Simulation summary

Within PBEsol on HSE06 geometries, C at the O position next to a F interstitial in monoclinic HfO2 (space group P21/c) (charge 0, spin 1/2, on the O site with 3 Hf at a mean 2.08 Å, about C1 symmetry, nucleus: C with 1 O at 1.44 Å and 3 Hf at 2.21 to 2.53 Å, part of the defect and with the most spin) (remark: a lower, rearranged state exists) is found to have an isotropic HFCC for ¹³C of 51.3 MHz, a ¹³C anisotropic hyperfine parameter b (A∥ = a + 2b) of 57.1 MHz and a spin-up minus spin-down electron count in the atom's Voronoi cell of 0.621 electrons.